r2SCAN+rVV10 predicts that Ga₂BeTe₄ in #82 has a bulk modulus B of 41 GPa.
r2SCAN+rVV10 gives MgZrO₃ (magnesium zirconate) in #148 a cell volume per atom of 11.5 A^3/atom.
r2SCAN meta-GGA predicts that Zr₂HfC₂ in #15 has a calculated band gap of 0.00 eV.
r2SCAN+rVV10 predicts that Y₂TeSe₂ in #71 has a cell volume per atom of 31.6 A^3/atom.
r2SCAN meta-GGA gives monazite-type calcium sulphate a net spin moment of 0.00 μB/atom.
r2SCAN meta-GGA predicts that HfTa3N6 in Ia-3 has an E_form of -1.39 eV atom⁻¹.
r2SCAN+rVV10 predicts that a (111) slab of Zn₂NaF₅ in #63 has a surface energy per unit area of 0.66 J m⁻².
r2SCAN+rVV10 predicts that BaB4S7 in Pmn21 has a ρ_calc of 3.40 g/cm³, a decomposition energy ΔE_d (compound minus competing phases) of -17 meV atom⁻¹ and a cohesive energy of 4.98 eV atom⁻¹.
r2SCAN meta-GGA predicts that WNbTa₃ in #12 has a cell volume per atom of 17.5 A^3/atom.
r2SCAN meta-GGA predicts that a (001) slab of Al₃Ir₄Li in #139 (remark: on the LiAl side of (001), with the saddle 0.20 eV below the gas) has a r²SCAN barrier height E_b for dissociative chemisorption of gaseous H₂O of 0.00 eV.
r2SCAN meta-GGA predicts that Hᵢ in Ni₆La₁₂Ge in #204 has a binding energy of an extra hydrogen atom to the host lattice of 0.93 eV, a lattice volume expansion due to a single hydrogen interstitial of 2.5 Å3 and a Δμ_tot of the cell upon incorporation of a single H atom of 0.00 μB.
the study of doping limits (r2SCAN, against HSE06's band edges) gives Ti₂ZnMgO₆ in #146 a depth of the n-type pinning level below the bottom of the conduction band of 0.74 eV and a p-type pinning energy relative to the VBM of 2.16 eV.